Simulation summary

With rigid-ion Morse (force field), we obtain for MgZn3O4 [P3m1] (+0.5% biaxial strain in the (0001) plane) a volume of 11.8 Å³ per atom. With DFT (LDA), we obtain for LaAlO3 [Imma] (-2% biaxial strain in the (001) plane) a hole mass (harmonic mean over directions) of 0.965 m_e. In experiments on unstrained GeO2 (rutile, P42/mnm), the band gap is 4.68 eV. Calculations on α-cristobalite GeO2 [P41212] (-1.2% biaxial strain in the (001) plane) with HSE06@PBE yield a calculated band gap of 5.31 eV. Calculations on GaAs (biaxial ε_∥ = +3%, (001) plane) with optB88-vdW yield a lowest optical phonon at the zone centre (negative if imaginary) of 241.0 cm⁻¹. With AM05, we obtain for Sc2InGaO6 [R3] (remark: doubtful) a hole mass (harmonic mean over directions) of 2.151 m_e. Calculations on Ga2AlAs3 [Imm2] with PET-OMAD-S+D3(BJ) (machine-learned potential) yield a volume of 22.1 Å³ per atom. With DFT (LDA), we obtain for a two-dimensional crystal of HfSn2S3Se3 (remark: doubtful) an electron affinity of 6.14 eV. With MACE-MPA-0+D3(BJ) (machine-learned potential), we obtain for ordered W0.75Mo0.25S2 [Imm2] ([100] axis strained uniaxially by -1%) an energy relative to the unstrained cell of 1.462 meV/atom and a uniaxial stress, positive in tension of -2.646 GPa. With DFT (PBE), we obtain for ScRuGe [P-62m] (biaxial ε_∥ = -3.6%, (0001) plane) (remark: doubtful) a density of states within about 0.2 eV of the Fermi level of 0.559 states/eV per atom. Calculations on ZrGeSi4N8 [Pm] (biaxial ε_∥ = -3.6%, (001) plane) with PBE0@PBE yield a calculated smallest direct gap of 4.205 eV. With PW91, we obtain for Sn9Pb3O16 [C222] (remark: doubtful: the gap is so narrow that the bands may be inverted) a hole mass (harmonic mean over directions) of 0.936 m_e. With DFT (LDA), we obtain for Sr2AlNbO6 [P4/mmm] (biaxial ε_∥ = +0.8%, (001) plane) an energy relative to the unstrained cell of 1.821 meV/atom and a mean in-plane stress, positive in tension of 3.253 GPa. As measured, BeO (P63mc) has a band gap of 10.5 eV (300 K, average over anisotropy). With GW (G0W0 from LDA), we obtain for wurtzite BeO a calculated smallest direct gap of 10.64 eV. Calculations on AuInSe2 [I4/mcm] (with the lattice vectors of TlInSe2) with DFT (PBE) (remark: doubtful) yield a density of states within about 0.2 eV of the Fermi level of 0.237 states/eV per atom. With DFT (LDA), we obtain for MoSn2S6 [C2/m] (remark: doubtful: the run may have ended in a false, metastable or unconverged electronic or spin state) a spin polarisation near the Fermi level of 11.35 %. Calculations on La2Y3LuO9 [Cm] (biaxially strained by -3% in the (100) plane, cell otherwise fixed) with DFT (PBE) yield an electron effective mass of 1.11 electron masses. With DFT (PBE), we obtain for ordered In0.25Ga0.75Sb [R3m] a formation energy of -0.13 eV per atom. Calculations on HfTaSi2 [Cmmm] with DFT (PBE) yield a calculated band gap of 0.00 eV. Calculations on BaSrRu2O6 [Amm2] (-0.5% biaxial strain in the (010) plane) with rSCAN yield a calculated band gap of 0.00 eV. Calculations on Nb2MoVS8 [Pm] with DFT (PBEsol) yield a volume of 17.4 Å³ per atom. Calculations on ordered Ga0.5Al0.5As [P3m1] (biaxial ε_∥ = +2.4%, (0001) plane) with DFT (PBEsol) yield a calculated band gap of 0.71 eV. Calculations on Sc7YN8 [C2/m] with DFT (r2SCAN) (remark: doubtful) yield an electron effective mass of 0.24 electron masses. Calculations on HfWC2 [R-3m] (biaxial ε_∥ = +2.4%, (11-20) plane) with DFT (PBE) yield a volume of 11.7 Å³ per atom. As measured, unstrained FeBr2 (hexagonal, P-3m1) has an ordered moment of 4.4 μB (for Fe, neutron diffraction). With rev-vdW-DF2, we obtain for CdI2-type FeBr2 [P-3m1] (uniaxial strain ∥ [11-20]: +1%, transverse dimensions constant) a density of states within about 0.2 eV of the Fermi level of 0.965 states/eV per atom, a mean Fermi velocity of 1.198 10⁵ m/s, a spin polarisation near the Fermi level of -100 %, a largest spin moment on one atom of 3.454 μB, an energy relative to the unstrained cell of 0.453 meV/atom and a uniaxial stress, positive in tension of 0.637 GPa.